Simulation summary

1. (100)-oriented Ge3 La1 Ru1 surface (space group I4mm), Ge3 La1 Ru1 termination above Ge3 La1 Ru1: DFT (r2SCAN) E_surf 1.17 J/m2
2. (001)-oriented Ca5 Pt2 surface (space group C2/c), a half layer of Ca termination above Ca and CaPt: DFT (r2SCAN) E_surf 0.81 J/m2